Computed values

Si(100)-(2×1), with one H on each dimer atom, reaction Si-H* + Si3H8 → Si-SiH2(SiH3)* + SiH4, 1.18 nm² cell, gas at 10 Pa by transition-state theory on ωB97M-V//r2SCAN+rVV10 (remark: r2SCAN+rVV10 missed its lab check on sticking probabilities; with estimated vibrations) -> lg(k/s⁻¹) for the reaction starting from the adsorbed state, 250 °C -12.6
reactant complex of the gas-phase ligand exchange MoCp(CO)2(NO) + AlCl3 → MoCl(CO)2(NO) + AlCpCl2, total electron spin 0 by PW6B95-D3(BJ)//ωB97X-D3(BJ) (remark: not checked against measurements) -> enthalpy change from the free reactants at 298 K -70.9 kJ mol⁻¹
copper cluster (n = 2) on a monolayer MoS2 support, no chemical reaction with the support by rev-vdW-DF2 (remark: the same calculation in r2SCAN+rVV10 missed its lab check) -> energy of the heaped or upright form less the flat-lying form -0.06 eV
amorphous InGaZnO4 with a low mass density of 4.75 g cm⁻³, O atom (bonded to 2 Ga and 2 Zn; to 2 Ga and 1 Zn without the defect; 3.43 Å from the defect) at interstitial H (charge -1; as a hydroxyl; nearest metals Ga at 2.4 Å, Zn at 2.5 Å, In at 2.5 Å, Zn at 3.0 Å and In at 3.0 Å) by LAK on r2SCAN geometries (remark: such values missed their lab check; a learned potential made the glass; it may ionize in a larger cell; metals trap two of the electrons, and in HSE06 such forms are almost never as stable as charge +1) -> ¹⁷O C_Q -2.59 MHz
C15b AuBe5, r²SCAN geometry by r2SCAN + spin-orbit coupling -> G/A (ballistic) across (001) 0.565 ×10¹⁵ S/m², G/A (ballistic) across (110) 0.553 ×10¹⁵ S/m², G/A (ballistic) across (111) 0.550 ×10¹⁵ S/m²
wurtzite zinc monoxide, S-for-O substitution (SO), with 1 × 10²⁰ cm⁻³ of charge-neutral defects by PBEsol (partly with r2SCAN force constants) + T-matrix and Boltzmann transport (remark: the same calculation in r2SCAN missed its lab check) -> lattice thermal conductivity perpendicular to the c axis at 300 K 36.6 W/m·K, κph(300 K) along c 40.3 W/m·K
reaction Rh(CH3NC(CH2)NCH3)(CO)2* → Rh(CO)2* + CH3NC(CH2)NCH3* on Si-terminated MnP-type RhSi(011) (axes b < a < c) by rev-vdW-DF2 (remark: this method puts whole depositions too far uphill) -> reaction energy with each species adsorbed separately -0.16 eV
surface-hydroxylated m-HfO2(-111) (2.3 OH_t and 2.3 OH_br per nm²), O atom (in C8H8O2Ru; bonded to C) of the adsorbed product of the step Ru(chd)(CO)3 → Ru(chd)(CO)2* + CO (chd = 1,3-cyclohexadiene), adsorbed at an areal density of 0.76/nm² by PBEsol ΔSCF on r2SCAN+rVV10 geometries (remark: its lab check passed, but had no case like this; the product may have lower forms) -> O 1s core-level binding energy (CLBE, from the surface's pre-adsorption vacuum level, aligned to one measured peak) 538.11 eV, O 1s relative binding energy (substrate line set to zero) 2.76 eV
the gas-phase dissociation Sb(NMe2)3⁻ → Sb(NMe2)2⁻ + NMe2 by ωB97M-V//ωB97X-D3(BJ) (remark: not checked against measurements; the ion is at best metastable) -> D(0 K) 0.91 eV
isolated neutral Br–Br atom pair, lowest state found, impact parameter b = 0, vs. Ecm by scalar-relativistic r2SCAN (remark: not checked against measurements) -> minimum interatomic separation R_min in a collision at 1 eV 1.836 angstrom, minimum interatomic separation R_min in a collision at 3 eV 1.754 angstrom, minimum interatomic separation R_min in a collision at 10 eV 1.592 angstrom, minimum interatomic separation R_min in a collision at 30 eV 1.381 angstrom, minimum interatomic separation R_min in a collision at 100 eV 1.105 angstrom, minimum interatomic separation R_min in a collision at 300 eV 0.844 angstrom
single gas-phase pair of neutral S and Pt atoms, lowest-energy electronic solution found, vs. two non-interacting atoms by scalar-relativistic PBE0 (remark: not checked against measurements) -> interatomic potential at 0.3 Å 7313.2 eV, interatomic potential at 0.35 Å 4907.6 eV, interatomic potential at 0.4 Å 3403.0 eV, interatomic potential at 0.45 Å 2405.9 eV, interatomic potential at 0.5 Å 1735.2 eV, interatomic potential at 0.6 Å 962.1 eV
near-interface regular oxygen atom, a-HfO2 on a-In2O3, 2.6 Å into the amorphous In2O3 from interface 2, total charge +1, reaction: O-H → H on another O, sought towards the channel's middle by r2SCAN + harmonic transition-state theory (remark: one path at one site in one model; the end differs between HSE06 and r2SCAN; only H's modes are counted; no tunnelling; not checked against measurements) -> KIE (kH/kD) of the reverse reaction at 125 °C 3.6, KIE (kH/kD) of the reverse reaction at 400 °C 2.3
dissociative ionization of gaseous WCl2Br2 into WCl2Br + Br⁺ + 2 e⁻ by electron impact by B2GP-PLYP-D3(BJ)//ωB97X-D3(BJ) (remark: not checked against measurements) -> Eth (thermochemical, 0 K) 15.07 eV
the gas-phase dissociative ionization e⁻ + Hf(OMe)4(CO) → Hf(OMe)4⁺ + CO + 2 e⁻ by B2GP-PLYP-D3(BJ)//ωB97X-D3(BJ) (remark: not checked against measurements) -> Eth (thermochemical, 0 K) 9.29 eV
gas-phase dissociation SiCpH → SiCp + H by ωB97M-V//ωB97X-D3(BJ) (remark: not checked against measurements) -> 0 K bond dissociation energy 3.15 eV
RP Sr3Hf2O7, stress-free, space group Cmc21, the ideal Ruddlesden-Popper cell's axes a ≤ b, single domain at 0 K and fixed strain by DFT-PBEsol (remark: not checked against measurements) -> zero-frequency relative permittivity along a 28.6, static permittivity εb 28.6, total (ionic + electronic) dielectric constant in the c direction 17.7
amorphous oxide with a metal composition of In:Ga:Zn = 4:2:3, Zn atom (bonded to 3 O and 1 H; to 4 O without the defect; 1.71 Å from the defect) at an O vacancy holding one H (charge +1; as H on metal; the missing O was bonded to 1 In, 1 Ga and 2 Zn; nearest metals Zn at 1.9 Å, Zn at 2.0 Å, Ga at 2.9 Å, Ga at 3.0 Å and In at 3.7 Å) by LAK on r2SCAN geometries (remark: such values missed their lab check; a learned potential made the glass; includes a lasting rearrangement of the glass) -> electric quadrupole interaction constant C_Q(⁶⁷Zn) 23.7 MHz
the reaction cyclo[CH(SiCl)CHCHCHCH]* → cyclo[CH(Si)CHCHCHCH]* + Cl* on Co/Si-terminated CoSi(100) by harmonic transition-state theory on r2SCAN+rVV10//rev-vdW-DF2 (remark: the same calculation in rev-vdW-DF2 missed its lab check on barriers; the saddle has no imaginary mode on a rigid slab; the saddle is mainly another motion than the bond's breaking; the slab's lower magnetic state isn't used) -> log10 kf(200 °C) in s⁻¹ 7.0, log10 kf(300 °C) in s⁻¹ 8.1, log10 kf(400 °C) in s⁻¹ 8.8, lg(k_rev/s⁻¹) at 300 °C, site-normalised, unit coverages 10.9
gas-phase dissociative ionization e⁻ + TeCl(NHMe) → Te(NHMe)⁺ + Cl + 2 e⁻ by CCSD(T)//ωB97X-D3(BJ) (remark: not checked against measurements; a ground state's spin is unsure) -> Eth (thermochemical, 0 K) 10.43 eV
a shorted capacitor of wurtzite Al0.67Sc0.33N (0001) on Ti-ended TiN(111) and under Al(111), 8 cation planes thick, ordered alloy with zigzag chains of the rarer cation, rock-salt TiN and fcc Al strained to fit the film, abrupt single-domain model, polarized toward the top interface, at the interface that the polarization points away from by r2SCAN+rVV10 (remark: not checked against measurements; the bottom electrode is strained by up to 5.6%) -> number of contacts from film Sc to electrode Ti, normalized by interface area 14.5 per nm², min. contact length (film Sc to electrode Ti) 2.69 angstrom, average length of interfacial contacts between Sc atoms of the film and Ti atoms of the electrode 3.18 angstrom
regular arsenic-arsenic bond near the interface of Al2O3 with the arsenic-terminated (001) face of In0.5Ga0.5As, 1.2 Å into the In0.5Ga0.5As from interface 2, the lower As-terminated (001) face of In0.5Ga0.5As against Al2O3, total charge 0, reaction: As-As + H2O → As-OH + H-As by RPBE (remark: one path at one site in one model; an end point may not be fully relaxed; not checked against measurements) -> FS energy referenced to the separated reactants, neutral site and gas-phase H2O 1.14 eV
bare W(110), bis(tert-butylimido)bis(dimethylamido)molybdenum adsorbed on a full inhibitor layer of aniline (bound by aniline → C6H6N* + ½ H2; 2.0 per nm²), less one molecule per cell,, 1.48 nm² cell by transition-state theory on r2SCAN+rVV10 (remark: not checked against measurements; with estimated vibrations) -> Arrhenius activation energy for molecular desorption (250 °C) 2.65 eV, base-10 logarithm of the Arrhenius A factor for non-dissociative desorption in s⁻¹ at 250 °C 23.5, lg(k_des/s⁻¹), molecular desorption, T = 150 °C -8.0, lg(k_des/s⁻¹), molecular desorption, T = 250 °C -2.0, lg(k_des/s⁻¹), molecular desorption, T = 350 °C 2.1
decomposition of chemisorbed or physisorbed CH3CH2CC to surface-bound CH3CHCC and H on Co/Si-terminated CoSi2(110) by optB88-vdW//rev-vdW-DF2 (remark: not checked against measurements) -> reaction energy with each species adsorbed separately 0.31 eV
Al/Nb co-substituted Pca2₁ HfO2 (Al on 6.25% of cation sites, Nb on 6.25% of cation sites), (001) film, 0% biaxial strain, one Hf28Al2Nb2O64 SQS by r2SCAN+rVV10 -> cell volume per cation 32.72 Å^3, mean polar displacement of the anions from their fluorite sites 0.258 angstrom, σin-plane, mean (+ tensile, − compressive) 0.0 GPa
amorphous oxide with a metal composition of In:Ga:Zn = 1:3:6, Zn atom (bonded to 4 O at 1.90 to 1.99 Å), sample 4, generated by quenching, no defect introduced by DFT-r2SCAN (remark: such values missed their lab check; a learned potential made the glass) -> electric quadrupole interaction constant C_Q(⁶⁷Zn) -13.7 MHz, electric field gradient asymmetry parameter 0.70
bare C54-TiSi2(001), surface Ti atom (bonded to 8 Si, and to P of the adsorbate; level with the adsorbate-free surface's top heavy atom) beside intact adsorbed PH3, coverage 0.64 per nm² by r2SCAN on r2SCAN+rVV10 geometries (remark: the thin slab distorts; the surface is metastable, as it has a lower form; at best metastable, as a reacted form is lower) -> Bader effective charge of titanium in the ground state 1.25 e, final-state Bader charge of Ti, including the core-hole charge 0.84 e
zinc-blende AlAs (space group F-43m), Ta on Al's site, neutral, 2 unpaired electrons, 1e20 defects/cm³ by PBEsol (partly with r2SCAN force constants) + T-matrix and Boltzmann transport (remark: the same calculation in r2SCAN missed its lab check; leaves out scattering by the defect's spin or reorientation) -> average phonon-defect scattering rate at 0.5 THz 0.12 ns⁻¹, average phonon-defect scattering rate at 1 THz 3.5 ns⁻¹, average phonon-defect scattering rate at 1.5 THz 120 ns⁻¹, average phonon-defect scattering rate at 2 THz 94 ns⁻¹, average phonon-defect scattering rate at 3 THz 63 ns⁻¹, average phonon-defect scattering rate at 4 THz 52 ns⁻¹
amorphous Si-O-C network in which 9% of the atoms are C and none are H (model stoichiometry Si42C10O64), reaction Si-C + H2O → Si-OH + H-C of one molecule with one Si-C bond, one site selected for low TS energy, d(Si–C) = 1.94 Å, attacked Si with 3 O and 1 C neighbors, leaving C with 4 Si, ∠Si–C–Si = 106°, 110°, 114° from the attacked bond by r2SCAN on r2SCAN+rVV10 geometries (remark: the same calculation in r2SCAN+rVV10 missed its lab check on reaction energies; the glass is a bond-switching model) -> overall reaction energy from the free gas molecule and guest-free glass to the product (negative if downhill) -1.23 eV
aqueous-phase scission by OH⁻ of the Si–O linkage in the Si(OH)3–OB(OH)3⁻ cluster representing borosilicate glass, 3 extra explicit H2O, [etchant] = 1 M, associative pathway by ωB97M-V/C-PCM//B3LYP-D4 (remark: this method missed its lab check; the change with temperature is unreliable; continuum solvation is poor at so high a charge) -> per-bond log10 TST rate (rate in s⁻¹) for 1 M etchant at T = 80 °C 2.8
amorphous Si3N4 with 4.3 NH2 and 4.3 NH per nm², bis(tert-butylimido)bis(dimethylamido)molybdenum adsorbed, 2.33 nm² cell by transition-state theory on r2SCAN+rVV10 (remark: not checked against measurements; one patch of a glass that a learned potential made; the slab has a lower form) -> Arrhenius activation energy for molecular desorption (250 °C) 1.01 eV, base-10 logarithm of the Arrhenius A factor for non-dissociative desorption in s⁻¹ at 250 °C 19.0, lg(k_des/s⁻¹), molecular desorption, T = 150 °C 7.0, lg(k_des/s⁻¹), molecular desorption, T = 250 °C 9.3, lg(k_des/s⁻¹), molecular desorption, T = 350 °C 10.9, lg(k_des/s⁻¹), molecular desorption, T = 450 °C 11.9
Ir(111)-(2×2)-O (θ = 1/4, fcc sites), O atom (bonded to H and C, and to Ir of the surface; donating an H bond to O) of intact adsorbed iPrOH, adsorbed at an areal density of 0.98/nm² by PBEsol ΔSCF on r2SCAN+rVV10 geometries -> O 1s core-level binding energy relative to EF (calibrated against one experimental peak) 532.75 eV
(111)-oriented polar orthorhombic Hf0.5Zr0.5O2 (space group Pca2_1) between short-circuited (0001)-oriented ruthenium electrodes, 6 cation planes thick, ordered alloy, hcp Ru strained to fit the film, abrupt single-domain model, polarization counted from cubic fluorite, with 1 O removed for each outermost cation at its top interface, polarized away from the top interface by r2SCAN+rVV10 (remark: not checked against measurements) -> out-of-plane electric field in the film (negative when opposite to the polarization) 2.9 MV/cm